Simulation summary

compound; space group; functional; atomic volume [Å³/atom]
Ir₅Ni₃Fe₂; C2/m; DFT (r2SCAN); 13